Q: What does harmonic transition-state theory on rev-vdW-DF2 give for the reaction Ir(CH2CHCHCH2)(Cp)* → Ir(Cp)* + CH2CHCHCH2* on Ir(111) (remark: this method missed its lab check on barriers; only an estimate, as no saddle converged)?
A: The log10 of the forward rate constant in s⁻¹ at 200 °C is 8.4, the log10 of the forward rate constant in s⁻¹ at 300 °C is 9.1, the log10 of the forward rate constant in s⁻¹ at 400 °C is 9.6, the log10 of the reverse reaction rate per site in s⁻¹ at unit coverages and 300 °C is -18.5 and the log10 of the reactive sticking coefficient at 300 °C is -0.4.

Task: estimate the harmonic transition-state theory on optB88-vdW//rev-vdW-DF2 result for CCHC(C)CHCHCC* → CCHCCHCHCC* + C* on Ru(0001) (remark: the same calculation in rev-vdW-DF2 missed its lab check on barriers).
Answer: log10 of the forward rate constant in s⁻¹ at 200 °C 2.4, log10 of the forward rate constant in s⁻¹ at 300 °C 4.4, log10 of the forward rate constant in s⁻¹ at 400 °C 5.8 and log10 of the reverse reaction rate per site in s⁻¹ at unit coverages and 300 °C 3.3

Task: estimate the harmonic transition-state theory on optB88-vdW//rev-vdW-DF2 result for the reaction MoH2Cp2* → MoH2(Cp)* + (Cp)* on Mo(110) precovered with 4.6 H per nm² (1.75 nm² cell) (remark: the same calculation in rev-vdW-DF2 missed its lab check on clean surfaces' barriers; may be too fast, as any rise to the separated fragments isn't counted).
Answer: log10 of the forward rate constant in s⁻¹ at 200 °C 10.4, log10 of the forward rate constant in s⁻¹ at 300 °C 10.9, log10 of the forward rate constant in s⁻¹ at 400 °C 11.2 and log10(sr) at 300 °C, with sr the reactive sticking coefficient without blocking by the layer 0.0

Q: What does harmonic transition-state theory on rev-vdW-DF2 give for the reaction cyclo[CH2CH2CH2CH2CH2CH2]* → cyclo[CH2CH2CH2CH2CH2CH]* + H* on Al-terminated γ-TiAl(110) (remark: this method missed its lab check on barriers)?
A: The log10 of the forward rate constant in s⁻¹ at 200 °C is -1.8, the log10 of the forward rate constant in s⁻¹ at 300 °C is 0.6, the log10 of the forward rate constant in s⁻¹ at 400 °C is 2.3 and the log10 of the reactive sticking coefficient at 300 °C is -11.3.

Q: What does harmonic transition-state theory on r2SCAN+rVV10//rev-vdW-DF2 give for the H-elimination step cyclo[CCH₂CH₂CH(O)CHCH₂CH₂CH]* → cyclo[CCH(O)CH₂CH₂CCHCH₂CH₂]* + H* on an Rh(111) slab (remark: the same calculation in rev-vdW-DF2 missed its lab check on barriers; the slab's lower magnetic state isn't used)?
A: The log10 of the forward rate constant in s⁻¹ at 200 °C is 12.2, the log10 of the forward rate constant in s⁻¹ at 300 °C is 12.3, the log10 of the forward rate constant in s⁻¹ at 400 °C is 12.5 and the log10 of the reverse reaction rate per site in s⁻¹ at unit coverages and 300 °C is 7.5.

Q: What does harmonic transition-state theory on r2SCAN+rVV10//rev-vdW-DF2 give for the reaction CH3C(CH3)NH* → CH3C(CH3)N* + H* on Si-terminated hexagonal MoSi2(10-11) (remark: the same calculation in rev-vdW-DF2 missed its lab check on barriers)?
A: The log10 of the forward rate constant in s⁻¹ at 200 °C is 4.1, the log10 of the forward rate constant in s⁻¹ at 300 °C is 6.0, the log10 of the forward rate constant in s⁻¹ at 400 °C is 7.4, the log10 of the reverse reaction rate per site in s⁻¹ at unit coverages and 300 °C is 1.6 and the log10 of the reactive sticking coefficient at 300 °C is 0.0.

Q: What does harmonic transition-state theory on optB88-vdW//rev-vdW-DF2 give for the reaction Mo(NH2)Cl4* → Mo(HCl)(NH)Cl3* on Mo/N-terminated β-Mo2N(001) (remark: the same calculation in rev-vdW-DF2 missed its lab check on barriers)?
A: The log10 of the forward rate constant in s⁻¹ at 200 °C is -2.5, the log10 of the forward rate constant in s⁻¹ at 300 °C is 0.3, the log10 of the forward rate constant in s⁻¹ at 400 °C is 2.3 and the log10 of the reverse rate constant in s⁻¹ at 300 °C is 9.7.

Q: What does harmonic transition-state theory on optB88-vdW//rev-vdW-DF2 give for the reaction Si(CH3)2(N(C(CH3)(NCH3))(CH3))* → Si(CH3)(N(C(CH3)(NCH3))(CH3))* + CH3* on Cu(111) (remark: the same calculation in rev-vdW-DF2 missed its lab check on barriers)?
A: The log10 of the forward rate constant in s⁻¹ at 200 °C is -1.7, the log10 of the forward rate constant in s⁻¹ at 300 °C is 0.8, the log10 of the forward rate constant in s⁻¹ at 400 °C is 2.6 and the log10 of the reverse reaction rate per site in s⁻¹ at unit coverages and 300 °C is 8.8.

Task: estimate the harmonic transition-state theory on r2SCAN+rVV10//rev-vdW-DF2 result for the elementary step SiIN(CH₃)₂* + * → N(CH₃)₂* + SiI* on tetragonal WSi₂(112) with Si termination (remark: the same calculation in rev-vdW-DF2 missed its lab check on barriers).
Answer: log10 of the forward rate constant in s⁻¹ at 200 °C 12.2, log10 of the forward rate constant in s⁻¹ at 300 °C 12.4, log10 of the forward rate constant in s⁻¹ at 400 °C 12.5 and log10 of the reverse reaction rate per site in s⁻¹ at unit coverages and 300 °C 10.2